Crystal & Symmetry & System & Theory & Result \\
\hline
TlCu$_3$Sc$_2$S$_5$ & Cmcm & (041)-oriented surface & r²SCAN & surface energy 0.49 J/m² \\
PtGe2P2 & P21/c & - & r²SCAN & bulk modulus 125 GPa \\
Cs$_2$LiPO$_4$ & Cmc2$_1$ & - & r²SCAN & bulk modulus 33 GPa \\
V$_2$MoN$_3$ & P$\bar{6}$m2 & spin-orbit: if heavy & phonons alone in r2SCAN, at 300 K & phonon-limited resistivity at 300 K in r2SCAN, with any correction for spin-orbit coupling 18.19 μΩ cm; mean free path of electrons at 300 K in r2SCAN, with any correction for spin-orbit coupling 8.0 nm \\
pseudobrookite-type MgTi$_2$O$_5$ & - & (023)-oriented surface & r2SCAN+rVV10 & ionization potential 7.14 eV \\
Tl$_2$CdTaS$_2$ & R3m & - & r2SCAN+rVV10 & volume 23.1 Å³ per atom \\
W$_2$Mn & I4/mmm & - & r²SCAN & formation energy 0.21 eV per atom \\
Sr$_2$HfTe$_4$ & Pbam & - & r2SCAN+rVV10 & net magnetic moment 0.00 μB per atom \\
Cs3Rb6Tl3Re12Te29Se & R3 & - & r2SCAN+rVV10 & shear modulus 10 GPa; Young's modulus 25 GPa \\
Ba$_2$Al$_6$SnTe$_{12}$ & P4/n & - & r²SCAN & density 4.69 g/cm³; energy above competing phases 18 meV/atom; cohesive energy 3.54 eV/atom \\
Rb$_2$CuNbTe$_4$ & Pca2$_1$ & - & HSE & calculated least direct gap 1.87 eV; calculated band gap with spin-orbit coupling 1.73 eV \\
Er$_{15}$Ga$_2$Si$_{14}$ & Pmma & - & r2SCAN+rVV10 & density 7.91 g/cm³; energy above competing phases 8 meV/atom; states at Fermi level 0.44 per eV per atom \\
Hf$_2$AlSi$_2$ & Immm & - & Ziman's formula (on r2SCAN's electron-phonon coupling, with PBEsol's spin-orbit correction) & rise of the phonon-limited resistivity with temperature at 300 K in r2SCAN, with any correction for spin-orbit coupling 0.381 % per K \\
PtGe$_2$O$_6$ & P4$_2$/mnm & temperature: 300 & r²SCAN & lattice thermal conductivity along c at 300 K by the Boltzmann equation in r2SCAN 44.16 W/(m K); ratio of the lattice thermal conductivity to the linear expansion at 300 K in r2SCAN 8.08 MW/m \\
TaMo & Imma & (110)-oriented surface & r²SCAN & work function 3.98 eV \\
AgScS$_2$ & I4$_1$/amd & (101)-oriented surface & r²SCAN & surface energy 0.37 J/m² \\
Pb$_3$Se$_2$S & P$\bar{3}$m1 & - & r2SCAN+rVV10 & net magnetic moment 0.00 μB per atom \\
Li2CuH3 & Immm & - & r²SCAN & formation energy -0.19 eV per atom \\
ScAlN2 & Pna21 & - & HSEsol & formation energy -1.71 eV per atom \\
HfTaNbON$_4$ & Cmc2$_1$ & - & Meep, on r2SCAN with the gap of HSE06 & wire-grid extinction ratio at 248 nm 47.1 dB; wire-grid transmittance at 248 nm 39 % \\
Zn$_2$HfTiN$_4$ & Pc & - & r²SCAN & formation energy -1.09 eV per atom \\
Ca$_2$N & R$\bar{3}$m & - & r²SCAN & phonon-limited resistivity at 300 K along the best direction in r2SCAN, with any correction for spin-orbit coupling 6.71 μΩ cm; product of density and phonon-limited resistivity at 300 K 21.4 μΩ cm g/cm³ \\
InSn$_4$Sb$_7$ & P$\bar{3}$m1 & - & optB88-vdW & density 6.50 g/cm³; energy above competing phases 25 meV/atom; states at Fermi level 0.41 per eV per atom \\
Ta5SiSb2 & I4/mcm & - & r2SCAN+rVV10 & density 13.87 g/cm³; energy above competing phases 108 meV/atom; cohesive energy 6.77 eV/atom; states at Fermi level 0.43 per eV per atom \\
Mg13GeO12 & P63/mmc & - & r²SCAN & volume 9.9 Å³ per atom \\
HfAs$_2$O$_7$ & P2$_1$/c & - & HSE & volume 16.4 Å³ per atom \\
KCdCl$_3$ & Pnma & - & r2SCAN+rVV10 & shear modulus 13 GPa; Young's modulus 34 GPa \\
Ba$_6$Y$_2$CoTa$_3$O$_{18}$ & R$\bar{3}$ & - & r2SCAN+rVV10 & volume 14.8 Å³ per atom \\
As2Te2Se & P21/c & - & r2SCAN+rVV10 & shear modulus 11 GPa; Young's modulus 27 GPa \\
ordered CdTe$_{0.25}$S$_{0.75}$ & P3m1 & (10$\bar{1}$0)-oriented surface & r²SCAN & surface energy 0.31 J/m² \\
WOF$_2$ & I4/mcm & - & r2SCAN+U & formation energy -2.37 eV per atom \\
Zn2GaO2N & R3m & - & HSE & formation energy -1.21 eV per atom \\